Calculated properties

* ThCr2Si2-type BaCo₂As₂(101), terminated by As over Co: r²SCAN surface energy 0.86 J/m2
* Sr₄As₂O(101) (I4/mmm, #139), terminated by a half layer of SrO over Sr: r2SCAN+rVV10 surface energy 0.78 J/m2
* UTe₄Br₅(010) (P1̄, #2), terminated by Br over Br and Te: r2SCAN+rVV10 surface energy 0.19 J/m2
* Ba₆In₂O(111) (Fm3̄m, #225), terminated by Ba₃In over O: r²SCAN surface energy 0.46 J/m2
* Y₃As₂P(0001) (P3̄m1, #164), terminated by a half layer of Y over As, Y and P: r²SCAN surface energy 1.88 J/m2
* Rb₂MnCl₄(110) (I4/mmm, #139), terminated by a half layer of Cl over Rb₂MnCl₂: r2SCAN+U+rVV10 surface energy 0.31 J/m2
* CaFe2O4-type SrSc₂O₄(100), terminated by Sr over O: r²SCAN surface energy 1.36 J/m2
* SnBrCl(001) (Pnma, #62), terminated by Br over Sn: r2SCAN+rVV10 surface energy 0.25 J/m2
* Mn₂TaSe₆(201̄) (C2/m, #12), terminated by 2 Se over Se: r2SCAN+rVV10 surface energy 0.18 J/m2
* Ca₂CuZn₂P₃(112̄0) (P6₃/mmc, #194), terminated by Ca₂CuZn₂P₃ over Ca₂CuZn₂P₃: r²SCAN surface energy 1.00 J/m2
* ZnH₂Se₂O₈(010) (P2₁/c, #14), terminated by O (out of 3 O) over Se, 2 O (out of 3 O), O and ZnH: r²SCAN surface energy 0.33 J/m2
* Na₃La₂(BO₃)₃(010) (Amm2, #38), terminated by LaB over O: r²SCAN surface energy 0.93 J/m2
* Ho₂Pd₂In(110) (P4/mbm, #127), terminated by a half layer of In over Ho: r²SCAN surface energy 1.40 J/m2
* ScF3 (Pm-3m), (100) surface, ending in half a plane of F over ScF2: r²SCAN surface energy 0.69 J/m2
* CaBi₃O₆(32̄1̄2) (R3̄, #148), terminated by a half layer of O over 2 O (out of 3 O), O (out of 3 O), a half layer of O and O: r²SCAN surface energy 0.58 J/m2
* skutterudite IrP₃(100), terminated by a half layer of P over P and Ir: r²SCAN surface energy 1.63 J/m2
* LaNiPtGa₂(100) (P4/nmm, #129), terminated by LaNiPtGa₂ over LaNiPtGa₂: r²SCAN surface energy 1.24 J/m2
* CaMnSn(001) (P4/nmm, #129), terminated by Ca over Sn: r²SCAN surface energy 0.47 J/m2
* Cs2Al2O(PO4)2 (P-1), (1-11) surface, ending in O over O and AlO: r²SCAN surface energy 0.43 J/m2
* YMo6Se8 (R-3), (11-20) surface, ending in half a plane of Se over half a plane of Se and Mo: r²SCAN surface energy 0.44 J/m2
* Mg₃Au(0001) (P6₃/mmc, #194), terminated by Mg over MgAu: r²SCAN surface energy 0.92 J/m2
* LaPdSiN(100) (P4/nmm, #129), terminated by LaPdSiN over LaPdSiN: r²SCAN surface energy 1.33 J/m2
* CdIn₄Sb₄Se(112̄0) (R3m, #160), terminated by CdIn₄Sb₄Se over CdIn₄Sb₄Se: r2SCAN+rVV10 surface energy 0.52 J/m2
* KVO₃(100) (Pbcm, #57), terminated by O over O, V and O: r²SCAN surface energy 0.45 J/m2
* BaGe₂F₆(001) (C2/c, #15), terminated by F over F and F: r²SCAN surface energy 0.21 J/m2
* CdZnS₂(010) (Pmc2₁, #26), terminated by CdS over Zn: r²SCAN surface energy 0.47 J/m2
* NP-LaPdSn(001), terminated by PdSn over La: r²SCAN surface energy 1.14 J/m2
* hexagonal FeInO₃(101̄1), terminated by a half layer of O over a half layer of FeO, a half layer of In, a half layer of FeO, a half layer of O and In: r2SCAN+U surface energy 1.54 J/m2
* Mg2NF (I41/amd), (001) surface, ending in Mg over NF: r²SCAN surface energy 0.98 J/m2
* CrAu4 (I4/m), (101) surface, ending in Au over Au and Cr: r²SCAN surface energy 1.30 J/m2
* In₆SbO₁₂(0001) (R3̄, #148), terminated by 3 O over 3 O and 3 In: r²SCAN surface energy 0.77 J/m2
* PbGaO(BO₃) (Pnma, #62), (100) surface plane, terminated by O (out of 3 O) over B, 2 O (out of 3 O) and O: r²SCAN surface energy 0.88 J/m2